Computed values

compound & case & functional & remark & activation barrier with respect to the separately adsorbed reactants [eV] \\
\hline
conversion of adsorbed Ir(chd) plus adsorbed O into adsorbed Ir plus adsorbed cyclo[CH(O)CHCH$_{2}$CH$_{2}$CHCH] on iridium (100) & chd: 1,3-cyclohexadiene & RPBE//rev-vdW-DF2 & the saddle is only one stage's, and another may be higher; DFT didn't follow the whole path & 2.51 \\
reaction Rh(acac)(cod)* + O* → Rh(cyclo[CH2CH2CHCHCH2CHCHCH])(acac)* + OH* on Rh(100) & acac: acetylacetonate, cod: 1,5-cyclooctadiene & optB88-vdW//rev-vdW-DF2 & the same calculation in rev-vdW-DF2 missed its lab check & 1.21 \\
reaction Hf(N(CH3)2)3(NH)* + H* → Hf(N(CH3)2)2(NH)* + HN(CH3)2* on Hf/N-terminated HfN(100) & - & optB88-vdW//rev-vdW-DF2 & the same calculation in rev-vdW-DF2 missed its lab check; a much lower path may exist & 2.33 \\
reaction Cu(hfac)(vtms)* + H* → Cu(vtms)* + Hhfac* on Al-terminated θ-CuAl2(001) precovered with 13.7 H per nm² & 1.83 nm² cell, Hhfac: hexafluoroacetylacetone (enol), hfac: hexafluoroacetylacetonate, vtms: vinyltrimethylsilane, SiC5H12 & RPBE//rev-vdW-DF2 & the surface itself rearranges; the layer rearranges into a higher form than its reference, and a lower one may exist; it may split as it lands; may include a further rebuilding of the surface & 1.90 \\
the reaction Ru(cymene)(chd)* + O* → Ru(cymene)* + cyclo[CH(O)CH2CH2CHCHCH]* on Ru(10-15) precovered with 5.9 O per nm² & 1.69 nm² cell, chd: 1,3-cyclohexadiene, cymene: p-cymene & optB88-vdW//rev-vdW-DF2 & the same calculation in rev-vdW-DF2 missed its lab check on clean surfaces' barriers; the layer rearranges into a higher form than its reference, and a lower one may exist; an adsorbate's ring lies on the surface, and has nearly left its metal; an adsorbed state may be short-lived; it may split as it lands; the barrier may be far too high, as the path may not begin at the reactant's lowest pose; the search may have missed a lower arrangement of the layer; a lower path, on which other bonds change too, may exist; an earlier saddle may be higher & 1.82 \\
the reaction NH3* + I* → NH2* + HI* on Mo(111) & - & rev-vdW-DF2 & this method missed its lab check; the barrier may be too low, as DFT didn't follow the whole path; the saddle is mainly another motion than the bond's breaking & 2.39 \\
the reaction Cu(acac)* + H* → Cu* + Hacac* on Al/Cu-terminated η2-CuAl(001) (axes b < c < a) & Hacac: acetylacetone (enol), acac: acetylacetonate & optB88-vdW//rev-vdW-DF2 & the same calculation in rev-vdW-DF2 missed its lab check; the saddle is only one stage's, and another may be higher; DFT didn't follow the whole path & 1.76 \\
reaction of Pt(acac)2* with O* to form Pt(CH$_{3}$C(O)CHC(CH$_{2}$)O)(acac)* and OH* on the Pt(111) surface & acac: acetylacetonate & RPBE//rev-vdW-DF2 & the barrier may be too low, as DFT didn't follow the whole path & 0.92 \\